PW91 gives YScGa4N6 (Cm) (remark: doubtful: it includes the strain energy of another functional's geometry) an E_form of -0.8 eV atom⁻¹. SevenNet-0 (machine-learned potential) gives MgTiO3 (No. 155) an E_form of -3.0 eV atom⁻¹. Experimentally, MgTiO3 (geikielite, rhombohedral, R-3) has a formation enthalpy of -1573 kJ/mol (298 K). PET-OMat-S+D3(BJ) (machine-learned potential) predicts that In2Al3GaN6 (Cm) has an E_form of -0.8 eV atom⁻¹. r²SCAN+D3(BJ) predicts that K2H6SnO6 (No. 148) (remark: doubtful: it includes the strain energy of another functional's geometry) has an E_form of -1.5 eV atom⁻¹.